compound	space group	case	method	remark	result
ruthenium aluminide	Pm-3m	bismuth atom occupying an aluminum lattice site, rich limits from the elemental reference phases or the onset of spontaneous vacancy formation, neglecting secondary compound phases	RPBE on r²SCAN geometries	not checked against measurements	heat of solution of bulk bismuth at the Ru-rich limit 1.67 eV; heat of solution of bulk bismuth at the Al-rich limit 2.94 eV
dinickel silicide	Pnma	cadmium atom occupying a silicon lattice site, rich limits from the elemental reference phases or the onset of spontaneous vacancy formation, neglecting secondary compound phases	RPBE on r²SCAN geometries	not checked against measurements	heat of solution of bulk cadmium at the Ni-rich limit 0.55 eV; heat of solution of bulk cadmium at the Si-rich limit 2.10 eV
SnO2 with an amorphous structure	-	one Ar atom, site of lowest insertion energy in one supercell, nearest atom of the unperturbed glass 2.3 Å from its center, tightest contact Ar–O 2.60 Å	PBE0-D3(BJ) on r²SCAN+rVV10 geometries	not checked against measurements; a learned potential made the glass	gas insertion energy E_ins (w.r.t. the free gas, negative for binding) 1.14 eV
rhodium aluminide	Pm-3m	gold atom occupying an aluminum lattice site, rich limits from the elemental reference phases or the onset of spontaneous vacancy formation, neglecting secondary compound phases	PBEsol on r²SCAN geometries	not checked against measurements	heat of solution of bulk gold at the Rh-rich limit 0.17 eV; heat of solution of bulk gold at the Al-rich limit 2.11 eV
Sb_i in a-Si:H ([H] = 10 at.%)	-	charge state +1, EF at midgap, averaged over the lowest-energy site of each cell	PBEsol on r²SCAN geometries	not checked against measurements; a learned potential made the glass; charge or spin leaves the guest in some cells; the glass settled further in some cells; this method may prefer other sites	E_sol vs. bulk Sb -0.01 eV; solution energy relative to an isolated Sb atom -3.10 eV
titanium disilicide	Cmcm	hafnium atom occupying a titanium lattice site, rich limits from the elemental reference phases or the onset of spontaneous vacancy formation, neglecting secondary compound phases	optB86b-vdW on r²SCAN geometries	not checked against measurements	heat of solution of bulk hafnium at the Ti-rich limit 0.20 eV; heat of solution of bulk hafnium at the Si-rich limit -1.50 eV
Pd2Si	P-62m	Ru on Si's site, the lowest of the inequivalent sites	optB86b-vdW on r²SCAN geometries	not checked against measurements	defect formation energy of dissolved Ru, chemical potentials fixed by bulk Ru and bulk Si 3.69 eV
trimolybdenum silicide	Pm-3n	lanthanum atom occupying a silicon lattice site, rich limits from the elemental reference phases or the onset of spontaneous vacancy formation, neglecting secondary compound phases	PBEsol on r²SCAN geometries	not checked against measurements	heat of solution of bulk lanthanum at the Mo-rich limit 4.85 eV; heat of solution of bulk lanthanum at the Si-rich limit 6.33 eV
Al3 Ru2	I4/mmm	indium atom occupying a ruthenium lattice site, rich limits from the elemental reference phases or the onset of spontaneous vacancy formation, neglecting secondary compound phases	PBEsol on r²SCAN geometries	not checked against measurements	heat of solution of bulk indium at the Ru-rich limit 2.34 eV; heat of solution of bulk indium at the Al-rich limit 0.66 eV
hafnium monocarbide	Fm-3m	interstitial chlorine, most stable configuration, Cl chemical potential from HCl (reactant) and H2 (product)	PBEsol on rescaled r²SCAN geometries	not checked against measurements	E_sol (no ZPE) 5.18 eV; zero-point-corrected dissolution energy (zero-point term from r²SCAN) 5.19 eV
Sc2O3 with an amorphous structure	-	one N2 molecule, site of lowest insertion energy in one supercell, nearest atom of the unperturbed glass 0.87 Å from its center, tightest contact N–Sc 2.30 Å	r²SCAN on r²SCAN+rVV10 geometries	not checked against measurements; a learned potential made the glass; bonds of the glass change; for the intact gas, which may also react with the glass	gas insertion energy E_ins (w.r.t. the free gas, negative for binding) 2.22 eV
added Sn atom in a-Ru70Ta30	-	largest interstitial voids as initial sites, relaxed, arithmetic mean over sites	r²SCAN	not checked against measurements; a learned potential made the glass	E_sol vs. bulk Sn 0.33 eV; solution energy at the saddle point of the lowest-barrier hop, relative to bulk Sn 2.10 eV
Ti5Si3	P63/mcm	In on Si's site, rich limits set by the pure elements or spontaneous vacancies, ignoring other compounds	r²SCAN	not checked against measurements	heat of solution of bulk indium at the Ti-rich limit 0.07 eV; heat of solution of bulk indium at the Si-rich limit 2.24 eV
iridium dioxide	P42/mnm	N at a vacancy trap on the Ir sublattice, N with 1 O neighbours, host O displaced off lattice sites, vacancy formation included, N from N2 gas, removed Ir referenced to the pure element	PBEsol on rescaled r²SCAN geometries	not checked against measurements	E_sol (no ZPE) 4.04 eV; zero-point-corrected dissolution energy (zero-point term from r²SCAN) 4.12 eV
Ti3SiC2	P63/mmc	Na on Ti's site, the lowest of the inequivalent sites	PBEsol on r²SCAN geometries	not checked against measurements	defect formation energy of dissolved Na, chemical potentials fixed by bulk Na and bulk Ti 4.95 eV
HfB2	P6/mmm	interstitial N, most stable site, N next to 2 B, N taken from N2 gas	PBEsol on rescaled r²SCAN geometries	not checked against measurements	E_sol (no ZPE) 3.51 eV; zero-point-corrected dissolution energy (zero-point term from r²SCAN) 3.55 eV
NbAl3	I4/mmm	W on Al's site, the lowest of the inequivalent sites	optB86b-vdW on r²SCAN geometries	not checked against measurements	defect formation energy of dissolved W, chemical potentials fixed by bulk W and bulk Al 2.28 eV
added Ni atom in a-Ga2O3	-	charge state +3, EF at midgap, averaged over the lowest-energy site of each cell	HSE06 on r²SCAN geometries	not checked against measurements; a learned potential made the glass	solution energy relative to an isolated Ni atom -4.14 eV
ditantalum nitride	P-31m	calcium atom occupying a tantalum lattice site	r²SCAN	not checked against measurements	defect formation energy of dissolved Ca, chemical potentials fixed by bulk Ca and bulk Ta 1.49 eV
nickel disilicide	Fm-3m	molybdenum atom occupying a silicon lattice site, rich limits from the elemental reference phases or the onset of spontaneous vacancy formation, neglecting secondary compound phases	RPBE on r²SCAN geometries	not checked against measurements	heat of solution of bulk molybdenum at the Ni-rich limit 0.69 eV; heat of solution of bulk molybdenum at the Si-rich limit 1.16 eV
Ta5N6	P63/mcm	Cd on Ta's site, the lowest of the inequivalent sites	RPBE on r²SCAN geometries	not checked against measurements	defect formation energy of dissolved Cd, chemical potentials fixed by bulk Cd and bulk Ta 3.25 eV
added W atom in a-GeSe	-	charge state +2, EF at midgap, averaged over the lowest-energy site of each cell	r²SCAN	not checked against measurements; a learned potential made the glass; charge or spin leaves the guest in some cells; an electronic state is unsure	E_sol vs. bulk W 1.58 eV; solution energy relative to an isolated W atom -6.34 eV
Nb2N	P-31m	O trapped at a vacancy of Nb, O next to 5 Nb and 2 N, including the vacancy's formation, O taken from O2 gas, removed Nb referred to the pure element	PBEsol on rescaled r²SCAN geometries	not checked against measurements	E_sol (no ZPE) -0.61 eV; zero-point-corrected dissolution energy (zero-point term from r²SCAN) -0.58 eV
niobium mononitride	P-6m2	interstitial beryllium	r²SCAN	not checked against measurements	E_sol(Be) vs. bulk Be 2.15 eV
added Rh atom in a-W39Si23N38	-	largest interstitial voids as initial sites, relaxed, arithmetic mean over sites	PBEsol on r²SCAN geometries	not checked against measurements; a learned potential made the glass; an estimate, as the glass settled further at some sites; the glass settled further at some sites	E_sol vs. bulk Rh -0.28 eV
ditungsten nitride	I41/amd	palladium atom occupying a tungsten lattice site	optB86b-vdW on r²SCAN geometries	not checked against measurements; the host's order may not be its lowest	defect formation energy of dissolved Pd, chemical potentials fixed by bulk Pd and bulk W 0.42 eV
vanadium mononitride	P-6m2	interstitial fluorine, most stable position, F coordination: 3 V + 6 N, F precursor: HF, by-product: H2	RPBE on rescaled r²SCAN geometries	not checked against measurements	E_sol (no ZPE) 5.19 eV; zero-point-corrected dissolution energy (zero-point term from r²SCAN) 5.21 eV
added Mo atom in a-Y2Si2O7	-	charge state +3, EF at midgap, averaged over the lowest-energy site of each cell	PBEsol on r²SCAN geometries	not checked against measurements; a learned potential made the glass	E_sol vs. bulk Mo 3.00 eV; solution energy relative to an isolated Mo atom -4.12 eV
Al1 Ir1	Pm-3m	copper atom occupying an aluminum lattice site	RPBE on r²SCAN geometries	not checked against measurements; may not be converged with the cell's size	defect formation energy of dissolved Cu, chemical potentials fixed by bulk Cu and bulk Al 1.14 eV
Hf2Si2O5N2 with an amorphous structure	-	one He atom, site of lowest insertion energy in one supercell, nearest atom of the unperturbed glass 2.55 Å from its center, tightest contact He–O 2.59 Å	r²SCAN on r²SCAN+rVV10 geometries	not checked against measurements; a learned potential made the glass; a structure isn't fully relaxed	gas insertion energy E_ins (w.r.t. the free gas, negative for binding) 0.13 eV
osmium	P63/mmc	hafnium at a substitutional site	RPBE on r²SCAN geometries	not checked against measurements	E_sol(Hf) vs. bulk Hf -0.28 eV
vanadium aluminum carbide	P63/mmc	interstitial tungsten	optB86b-vdW on r²SCAN geometries	not checked against measurements; it pushes an atom of Al off its site	E_sol(W) vs. bulk W 4.54 eV